monoclinic HfO₂, interstitial W atom, charge +3, spin 1/2, about C1 symmetry, nucleus: Hf with 7 O at 2.07 to 2.21 Å, 2.85 Å from the atom with the most spin by DD-PBE0 on HSE06 geometries (remark: hardly checked against measurements for such a metal; the isotropic part lacks core polarization) -> isotropic hyperfine coupling constant of ¹⁷⁷Hf -0.85 MHz, dipolar ¹⁷⁷Hf hyperfine coupling constant T (A∥ = a_iso + 2T) 4.31 MHz